TiWP2 (P-3m1) was studied in HSE06, where its mean density of states in a window of roughly ±0.2 eV centred on E_F equals 0.294 states/eV per atom, its average electron speed at the Fermi level equals 4.411 10⁵ m/s, its Voigt–Reuss–Hill shear modulus equals 142.1 GPa, its E_Hill equals 346.3 GPa, its elastic modulus C11 equals 308.3 GPa and its elastic modulus C12 equals 105.3 GPa.